DFT results

* FeCo5 [P4/mmm], (110) surface, 5.2 Å film: DFT-r2SCAN work function 4.46 eV
* Pt8Ru [I4/mmm, no. 139], (110) face, slab thickness = 5.9 Å: HISS work function 5.87 eV